low-density amorphous structure of InGaZnO4 at 5.53 grams per cubic centimetre, Zn atom (bonded to 4 O and 1 H; to 4 O without the defect; 1.88 Å from the defect) at interstitial H (charge -1; as H on metal; nearest metals Zn at 1.7 Å, Zn at 1.9 Å, Zn at 2.1 Å, Ga at 2.7 Å and Zn at 2.7 Å) | HSE06 on r2SCAN geometries (remark: such values missed their lab check; a learned potential made the glass; usually not the lowest form at this charge) | zinc-67 quadrupolar coupling C_Q -20.2 MHz
amorphous oxide with a metal composition of In:Ga:Zn = 1:3:6, Zn atom (neighbours O at 1.95, 2.02, 2.13 and 2.32 Å; H at 1.62 Å; nearest metal Ga at 2.76 Å; 1.62 Å from the defect) at an O vacancy holding one H (charge -1; as H on metal; the missing O was bonded to 2 Ga and 1 Zn; nearest metals Ga at 1.8 Å, Zn at 2.0 Å, Ga at 2.4 Å, Zn at 2.5 Å and Zn at 3.1 Å) | r2SCAN (remark: such values missed their lab check; a learned potential made the glass; it may ionize in a larger cell; metals trap two of the electrons, and in HSE06 such forms are almost never as stable as charge +1; the sign means little, as η is near 1) | zinc-67 quadrupolar coupling C_Q 18.5 MHz | asymmetry ηQ of the quadrupole coupling tensor 0.97